r2SCAN+rVV10 run on La3CTe2 in #15 finished: field gradient Vzz (C) = 1.16 ×10²¹ V/m², field gradient's asymmetry (C) = 0.18, field gradient Vzz (Te) = -4.25 ×10²¹ V/m², field gradient's asymmetry (Te) = 0.71
r2SCAN+rVV10 run on Ra4AsBr4 in #12 finished: field gradient Vzz (As) = -1.20 ×10²¹ V/m², field gradient's asymmetry (As) = 0.85, quadrupole coupling size (As) = 9.03 MHz, highest NQR line (As) = 5.03 MHz
r2SCAN run on Al3Hf3C in #227 finished: field gradient Vzz (Hf) = -39.6 ×10²¹ V/m², field gradient's asymmetry (Hf) = 0.02, quadrupole coupling size (Hf) = 3223 MHz, highest NQR line (Hf) = 691 MHz, field gradient Vzz (C) = -0.60 ×10²¹ V/m², field gradient's asymmetry (C) = 0.00
r2SCAN run on ordered Ba0.25Ca0.75F2 in #221 finished: field gradient Vzz (Ba) = 0.00 ×10²¹ V/m², field gradient Vzz (Ca) = -1.70 ×10²¹ V/m², field gradient's asymmetry (Ca) = 0.00, quadrupole coupling size (Ca) = 1.68 MHz, highest NQR line (Ca) = 0.359 MHz, field gradient Vzz (F) = -2.30 ×10²¹ V/m²
r2SCAN run on monoclinic lanthanum scandium borate in #15 finished: field gradient Vzz (La) = -6.58 ×10²¹ V/m², field gradient's asymmetry (La) = 0.52, quadrupole coupling size (La) = 32.8 MHz, highest NQR line (La) = 6.83 MHz
r2SCAN run on Ir2La6C in #14 finished: field gradient Vzz (C) = -0.32 ×10²¹ V/m², field gradient's asymmetry (C) = 0.41
r2SCAN run on LaCa2SbN in #123 finished: field gradient Vzz (N) = -2.91 ×10²¹ V/m², field gradient's asymmetry (N) = 0.00, quadrupole coupling size (N) = 1.44 MHz, highest NQR line (N) = 1.08 MHz
r2SCAN+rVV10 run on Nb3TeBr3Cl4 in #156 finished: field gradient Vzz (Br) = 17.3 ×10²¹ V/m², field gradient's asymmetry (Br) = 0.95, quadrupole coupling size (Br) = 129 MHz, highest NQR line (Br) = 73.5 MHz
r2SCAN run on Hf3Cu4Ge2 in P-62m finished: field gradient Vzz (Hf) = -6.77 ×10²¹ V/m², field gradient's asymmetry (Hf) = 0.72, quadrupole coupling size (Hf) = 551 MHz, highest NQR line (Hf) = 112 MHz, field gradient Vzz (Ge) = -4.17 ×10²¹ V/m², field gradient's asymmetry (Ge) = 0.00
r2SCAN+rVV10 run on GaIn2TlSe4 in #23 finished: field gradient Vzz (Tl) = 3.21 ×10²¹ V/m², field gradient's asymmetry (Tl) = 0.76, field gradient Vzz (Ga) = -0.97 ×10²¹ V/m², field gradient's asymmetry (Ga) = 0.16, quadrupole coupling size (Ga) = 4.03 MHz, highest NQR line (Ga) = 2.02 MHz
r2SCAN run on Ba3BiHf2O9 in P-3m1 finished: field gradient Vzz (Bi) = -1.12 ×10²¹ V/m², field gradient's asymmetry (Bi) = 0.00, quadrupole coupling size (Bi) = 11.4 MHz, highest NQR line (Bi) = 1.90 MHz, field gradient Vzz (Hf) = 1.01 ×10²¹ V/m², field gradient's asymmetry (Hf) = 0.00
r2SCAN run on GaMgLiF6 in #102 finished: field gradient Vzz (Li) = -0.049 ×10²¹ V/m², field gradient's asymmetry (Li) = 0.98, quadrupole coupling size (Li) = 0.047 MHz, highest NQR line (Li) = 0.027 MHz, field gradient Vzz (Mg) = 0.53 ×10²¹ V/m², field gradient's asymmetry (Mg) = 0.30